Within r2SCAN meta-GGA, the Σ37 (750)[001] symmetric tilt grain boundary in bcc W is found to have a minimum W-W internuclear distance of 2.49 angstrom.